[PET-MAD-S 1.6 (machine-learned potential)] γ-silicon nitride: energy relative to the I-43d structure = 67.90 meV/atom